{"compound": "Ca₂Rh₃As", "space_group": "R3̄m", "system": "under biaxial strain of +0.5% in the (0001) plane", "method": "DFT (r2SCAN)", "strain normal to the (0001) plane [%]": -0.387}
{"compound": "Cd₄SSe₃", "space_group": "R3m", "system": "under biaxial strain of +1% in the (0001) plane", "method": "hybrid DFT (HSE06)", "strain normal to the (0001) plane [%]": -0.829}
{"compound": "ZrS₂", "space_group": "R3̄m", "system": "under biaxial strain of +2% in the (0001) plane", "method": "r2SCAN+D3(BJ)", "strain normal to the (0001) plane [%]": -1.087}
{"compound": "LaPtSbO6", "space_group": "P312", "system": "+0.8% biaxial strain in the (0001) plane", "method": "DFT (r2SCAN)", "strain normal to the (0001) plane [%]": -1.017}
{"compound": "ScCuSi", "space_group": "P63/mmc", "system": "+0.8% biaxial strain in the (0001) plane", "method": "DFT (r2SCAN)", "strain normal to the (0001) plane [%]": -0.964}
{"compound": "SrAl2C2", "space_group": "P-3m1", "system": "-0.5% biaxial strain in the (0001) plane", "method": "DFT (r2SCAN)", "strain normal to the (0001) plane [%]": 0.177}
{"compound": "Zr₃S₄Te₂", "space_group": "P3m1", "system": "under biaxial strain of -3% in the (0001) plane", "method": "r2SCAN+D3(BJ)", "strain normal to the (0001) plane [%]": 1.376}
{"compound": "Al6As5Sb", "space_group": "P3m1", "system": "-1.5% biaxial strain in the (0001) plane", "method": "DFT (r2SCAN)", "strain normal to the (0001) plane [%]": 0.742}